Simulation summary

Crystal; Case; Method; Remark; Shortest interfacial Ru-W bond, adsorbate Ru to substrate W [Å]
Ru(EtCp)2 adsorbed on bare W(110); coverage 0.88 per nm², intact; vdW-DF2; partly dissociated, with a bond stretched by over 18%; 2.48